DFT results

Within HSE06, tetragonal ordered Cs0.5K0.5MgSb0.25As0.75 [I4mm] (ε_biax = +1.5% in the (001) plane) is found to have a calculated lowest direct bandgap of 1.671 eV, an elastic strain energy of 2.212 meV atom⁻¹ and a mean in-plane normal stress in the tension-positive convention of 0.748 GPa. tetragonal Au3Cu [I4/mmm] (ε_biax = +1.2% in the (100) plane) was studied in EAM (force field), where its elastic strain energy equals 0.578 meV atom⁻¹ and its mean in-plane normal stress in the tension-positive convention equals 0.491 GPa. monoclinic ordered Ga0.5Al0.5Sb [P2/m] was studied in r2SCAN, where its volumetric mass density equals 4.761 g/cm3, its ⟨d_NN⟩ equals 2.602 Å, its a-axis length equals 7.559 Å, its cell length b equals 4.371 Å, its lattice constant c equals 7.609 Å and its angle between the a and c axes of the conventional cell equals 109.3 °. Within r2SCAN, tetragonal BaMoO4 (ε_biax = +0.75% in the (001) plane) is found to have a lattice strain perpendicular to the (001) planes of -0.770 %. Within HSE06, hexagonal WTi5C6 [P-6m2] is found to have an average volume per atom of 10.5 Å³ per atom. orthorhombic MnGa [Cmcm] was studied in PBEsol, where its average DOS within approximately ±0.2 eV of the Fermi level equals 0.540 states/eV per atom, its mean Fermi speed equals 3.701 10⁵ m/s, its spin polarization around the Fermi energy equals -8.26 % and its max. atomic spin moment m_s equals 2.534 Bohr magnetons. trigonal HgCd5S3Se3 [P3m1] was studied in r2SCAN, where its softest optical mode frequency at q = 0 (negative if unstable) equals 19.14 1/cm. Within PBEsol, CsRbZnS [F-43m] is found to have a harmonic average of the effective mass of holes over crystal directions of 1.006 mₑ, a G_H of 8.45 GPa, an isotropic Young's modulus in the Voigt–Reuss–Hill (VRH) scheme of 21.87 GPa, a stiffness matrix element C11 of 24.60 GPa and a stiffness matrix element C12 of 14.26 GPa.